Computed values

DFT-PBE run on NbAsI (#8) finished: lattice constant a = 19.54 Å, lattice constant b = 3.602 Å, lattice constant c = 6.603 Å, density = 6.321 g/cm³, mean distance to the nearest neighbour = 2.626 Å, β of the conventional cell = 90.17 °
DFT-PBE run on PbSnZr2O6 (P4/mmm) (remark: doubtful) finished: mean electron effective mass = 0.27 m_e